Simulation summary

## amorphous SiO2 with 4.1 Si-CH3 per nm², recoil ejection of Si(CH3)2 from the surface, individual trajectory after a 15.83 eV surface-normal kick toward the vacuum on Si(CH3)2 as a whole, linked to the slab by 2 Si–O bonds, its Si located 2.64 Å below the uppermost atom, 1.45 nm² cell at 0 K
r2SCAN molecular dynamics results
remark: a learned potential made the glass
rise of the Si(CH3)2 (at 72.18 fs): 3.50 Å
rise of the Si(CH3)2 (at 89.35 fs): 4.02 Å
rise of the Si(CH3)2 (at 116.35 fs): 4.52 Å
rise of the Si(CH3)2 (at 150.71 fs): 5.01 Å
rise of the Si(CH3)2 (at 189.79 fs): 5.51 Å
rise of the Si(CH3)2 (at 233.27 fs): 6.00 Å